Simulation summary

* (101) surface of α-cristobalite SiO2 with a single-silanol density of 4.9 nm⁻², surface O atom (bonded to H and Si, and to Al of the adsorbate; donating an H bond to O; 0.1 Å below the adsorbate-free surface's top heavy atom) beside the adsorbed product of the step O-H* + AlEt3 → O-AlEt2* + C2H6, at a coverage of 0.61/nm²: r2SCAN+rVV10 (remark: the product may have lower forms) bond length O-H 0.98 Å, bond length O-Si 1.68 Å, bond length O-Al (to the adsorbate) 2.01 Å, hydrogen-bond length from H to its acceptor (donated to O) 2.20 Å
* interface between SiO2 and Si(001), Si dangling bond (backed by three Si, a model of the Pb1 centre) with As in place of the Si near the interface, depth in Si = 0.7 Å, relative to interface 2: HSE06 (remark: one site in one model; not checked against measurements) passivation reaction energy (negative if exothermic) exchanging atoms with grey As and Si (Fermi level at mid-gap of Si) -1.45 eV
* an isolated pair of neutral C and Ba atoms, lowest electronic state found, head-on collision, by centre-of-mass energy: scalar-relativistic LDA (remark: not checked against measurements) distance of closest approach (at 1 eV) 1.537 Å, distance of closest approach (at 3 eV) 1.467 Å, distance of closest approach (at 10 eV) 1.321 Å, distance of closest approach (at 30 eV) 1.134 Å, distance of closest approach (at 100 eV) 0.891 Å, distance of closest approach (at 300 eV) 0.654 Å
* Ge substituting for one Si atom at a depth of 3.0 Å in Co/Si-terminated CoSi(100): BEEF-vdW on rescaled rev-vdW-DF2 geometries (remark: the same calculation in rev-vdW-DF2 missed its lab check on pure metals) segregation energy (from the like site 4.4 Å deep, negative if this site is favored) -0.02 eV
* a-Si2N2O with mixed termination (1.7 NH2 + 3.4 OH + 3.4 NH per nm²), reaction O-H* + Si2H6 → O-SiH3* + SiH4, simulation cell cross-section 1.18 nm²: ωB97M-V//r2SCAN+rVV10 (remark: r2SCAN+rVV10 missed its lab check on barriers; its edge-sharing tetrahedra may be unusually reactive; one patch of a glass that a learned potential made; the slab has a lower form) activation barrier (from the adsorbed state) 1.79 eV, transition-state energy (relative to the separated reactants) 1.24 eV
* H2O on clean Si(111)-(2×2) with adatoms and rest atoms, associative (non-dissociative) adsorption at 0.65 nm⁻²: RPA@PBEsol//r2SCAN+rVV10 (remark: this method missed its lab check) adsorption energy (negative if bound) -0.20 eV
* adsorbed layer of atomic iodine on NiSi(010) (Ni/Si-terminated, cell axes b < a < c), cell cross-section 1.16 nm^2: RPBE//rev-vdW-DF2 (remark: not checked against measurements) mean formation energy per adsorbate (0.9 per nm², against I2(g)) -1.11 eV, mean formation energy per adsorbate (1.7 per nm², against I2(g)) -1.09 eV, mean formation energy per adsorbate (2.6 per nm², against I2(g)) -1.10 eV, mean formation energy per adsorbate (3.5 per nm², against I2(g)) -1.08 eV, mean formation energy per adsorbate (4.3 per nm², against I2(g)) -1.07 eV, mean formation energy per adsorbate (5.2 per nm², against I2(g)) -1.01 eV
* 3C-SiC [F-43m], Fe_Si: HSE06 (remark: this method missed its lab check) lowest stable charge -1 e
* AlCl3 on the bare In2O3(111) surface, bixbyite structure, associative (non-dissociative) adsorption at 0.56 nm⁻²: r2SCAN+rVV10 net Bader charge on the adsorbate 0.05 e, vacuum level shift on adsorption 0.69 eV
* free-standing HfO2 slab (parent phase: monoclinic P21/c, orientation: (-101), cation layers: 8), O-to-N exchange at 3:2, 1× per face per 35 Å² cell: PBEsol on r2SCAN+rVV10 geometries (remark: not checked against measurements) surface energy (mean of both faces, relative to the crystal and free NH3 and H2O at 0 K) 3.35 J/m², energy relative to the bulk monoclinic (P21/c) phase and free NH3 and H2O at 0 K 906.9 meV per cation, energy change from the bare film (per 3 O replaced by 2 N, taking up NH3 and giving off H2O, negative if favorable) 4.018 eV, magnitude of the difference between its faces' vacuum levels 0.00 eV
* reaction MoO2F2(g) + 2 H2(g) + 2/3 NH3(g) → Mo(s) + 1/3 N2(g) + 2 H2O(g) + 2 HF(g): rev-vdW-DF2 (remark: this method missed its lab check, putting depositions too far uphill) electronic reaction energy 0.99 eV, reaction free energy with each gas at 1 bar (200 °C) 0.76 eV, reaction free energy with each gas at 1 bar (300 °C) 0.65 eV, reaction free energy with each gas at 1 bar (400 °C) 0.54 eV
* reaction of [Fe(H2O)6]²⁺ with C2H8N2 in water to give [Fe(C2H8N2)(H2O)4]²⁺ and 2 H2O, ligand, in any protonation state: ethylenediamine: r2SCAN-D4/SMD//B3LYP-D4 with no outer waters (remark: the same calculation in ωB97M-V/SMD missed its lab check; the method's mean absolute error on like measurements is 8.8 log units) log10 of the binding constant at 25 °C 10.5
* third transition state in the aqueous cleavage of the Si-Si bond of SiH(OH)-SiH2 in the ring SiH(OH)(SiH2)3 (a cluster model of amorphous silicon) by HF2⁻, 3 further explicit waters, etchant at 1 mol/L, associative path; at this point: 2 H transfers: ωB97M-V/SMD//B3LYP-D4 intrinsic atomic orbital charge on the central Si 1.27 e, intrinsic atomic orbital charge on the leaving Si -0.16 e
* monoclinic (P21/c) ZrO2, clamped to the polar phase's (011) plane at -3% biaxial strain, in its own lowest orientation: r2SCAN+rVV10 monoclinic angle 97.8 degrees, volume per cation site 35.41 Å³, mean in-plane stress (positive if tensile) 1.0 GPa
* ferroelectric LiTaO3 [R3c], interstitial Al, in the growth that favours it most, with chemical potentials relative to the elements of -1.71 eV for Al: r2SCAN with HSE06 band edges (remark: a lower state may be missing; not checked against measurements) formation energy with Fermi level at valence band top (charge +2) -6.38 eV
* W(110) with 8.0 F per nm² on its terrace, etch step *WF3 + *F → WF4(g) (the W is an adatom, and takes F from the terrace), 1.13 nm² cell: rev-vdW-DF2//r2SCAN+rVV10 (remark: not checked against measurements; a higher saddle may lie on the way) activation barrier 0.92 eV, reverse barrier (from the adsorbed products) 0.79 eV